First-principles data

reaction H₂* + F* → HF* + H* on Ir(211) precovered with 14.6 F per nm², slab cell with a surface area of 1.09 nm² / rev-vdW-DF2 (remark: this method missed its lab check on clean surfaces' barriers; the layer has a lower arrangement that the search missed; the layer rearranges into a higher form than its reference, and a lower one may exist; the clean surface's value is doubtful; the clean surface was searched harder than the layer; it binds differently on the clean surface; the top lies below the separated reactants or products) / TS energy shift, covered minus clean surface, gas-referenced 1.30 eV
amorphous HfAl2O5, one N2 molecule, at one cell's lowest site, centred 2.12 Å from the nearest atom of the undisturbed glass, closest contact N to O 2.40 Å / r2SCAN+rVV10 (remark: not checked against measurements; a learned potential made the glass; for the intact gas, which may also react with the glass) / binding energy of the dissolved species in the host (free gas as zero, negative if bound) 0.74 eV / zero-point vibrational energy (ZPVE) correction to the solution energy 0.07 eV
cobalt (space group Fm3̄m, cubic), freestanding 1-nm-diameter nanowire oriented along the [100] direction, 26 atoms/cell / RPBE on rescaled PBEsol geometries (remark: not checked against measurements) / formation energy per atom relative to the parent bulk crystal at 0 K 0.640 eV/atom / excess energy per unit nominal surface area at 0 K 2.34 J m⁻²
ruthenium aluminide (space group Pm3̄m, cubic), In_Ru, rich limits from the elemental reference phases or the onset of spontaneous vacancy formation, neglecting secondary compound phases / r²SCAN (remark: not checked against measurements) / In impurity formation energy in the Ru-rich limit, referenced to bulk In 0.94 eV / In impurity formation energy in the Al-rich limit, referenced to bulk In -0.49 eV
Ti(NMe2)4 adsorbed on bare Al(111), coverage 0.91 per nm², intact / rev-vdW-DF2 (remark: the same calculation in r2SCAN+rVV10 missed its lab check; partly dissociated, with a bond stretched by over 18%) / adsorption energy (negative if bound) -1.33 eV
monoclinic HfO₂ (1̄11) surface after fluorination (18.3 × 10¹⁴ F atoms/cm²), C atom (bonded to H and 3 F) of intact adsorbed CHF3, at a coverage of 0.76/nm² / HSE06 ΔSCF on r2SCAN+rVV10 geometries (remark: not checked against measurements; the surface is metastable, as it has a lower form) / C 1s core-level shift relative to C bonded to H and 3 F in gas-phase CHF₃ -0.24 eV
bare a-InGaZnO₄, N atom (bonded to 2 C and Ta; one of 3 alike) of intact adsorbed Ta(NMe2)5, at a coverage of 0.86/nm² / HSE06 ΔSCF on r2SCAN+rVV10 geometries (remark: not checked against measurements; one small patch, and a learned potential made the glass; partly dissociated, with a bond stretched by over 18%; at best metastable, as a reacted form is lower; a bond of the surface opens) / N 1s core-level shift vs. N bonded to 2 C and Ta in gas-phase Ta(NMe2)5, averaged over 5 such atoms 0.60 eV
c-indium oxide, nearest-neighbor Oᵢ–Oᵢ pair, charge -2, C1 symmetry, local vibrational mode: the highest of 5, mainly a stretch of O-O / PBEsol at r2SCAN's lattice (remark: its lab check passed, but had no case like this) / harmonic frequency calculated in the 80-atom host supercell with one k-point 890 cm-1